When CBTS in #23 is calculated with an optimally tuned hybrid (PBE-based), the tuned share of exact exchange at short range is 28.5 % and the spread of the Wannier function that it's tuned on is 0.63 Å².
We ran r²SCAN on Ta8AsS in C2/m and found that its bulk modulus is 166 GPa.
When dibarium nitride in #186 is calculated with optB86b-vdW, the formation energy is -0.59 eV per atom.
We ran r²SCAN on WTeO$_6$ in #148 and found that its volume is 12.1 Å³ per atom.
We ran HSE06 on Mg$_2$AlSiSe$_4$ in #164 and found that its calculated band gap is 1.34 eV.
We ran HSE06+D3 on Na$_3$LiBe$_4$Sb$_4$ in #164 and found that its formation energy is -0.26 eV per atom.
When SrTa$_4$Ru$_5$ in #123 is calculated with r²SCAN, the formation energy is -0.28 eV per atom.
When Zn6Si5O16 in I-43m is calculated with r²SCAN, the calculated band gap is 2.67 eV.
When copper at an interstitial site in Cd$_{14}$TiSe$_{16}$ in #111 is calculated with r2SCAN+rVV10, the volume that one added Cu atom takes up is 5.8 Å³ and the change of the cell's net moment with one Cu atom added is 0.92 μB.
When LiCa$_2$IO$_6$ in #148 is calculated with r²SCAN, the volume is 11.6 Å³ per atom.
We ran r²SCAN on a (111)-oriented TaGa surface in #63 and found that its surface energy is 1.73 J/m².
When VP$_2$O$_7$ in #2 is calculated with r2SCAN+U, the formation energy is -2.46 eV per atom.